Task: estimate the LAK + Landauer transport result for the phosphorus-containing Σ = 3 (112)[11̄0] symmetrical tilt boundary in face-centred cubic Rh (interstitial, 5.65 solute atoms per nm²) (remark: the same calculation in r2SCAN missed its lab check on pure metals' clean boundaries; may not be converged).
Answer: solute-induced increase in specific grain boundary resistance 0.141 fΩ m², resistance-area product 0.489 fΩ m², mean reflection coefficient for electrons 53.3 % and ballistic Landauer conductance per unit area 1.090 ×10¹⁵ S/m²

Task: estimate the r²SCAN + Landauer transport result for a symmetric Σ7 (321)[1̄11] tilt grain boundary in NiAl (CsCl structure) decorated with Si on Al sites (1.09 solute atoms per nm²) (remark: this method missed its lab check on pure metals' clean boundaries; may not be converged).
Answer: solute-induced increase in specific grain boundary resistance 0.029 fΩ m², resistance-area product 0.769 fΩ m², mean reflection coefficient for electrons 44.5 % and ballistic Landauer conductance per unit area 0.5789 ×10¹⁵ S/m²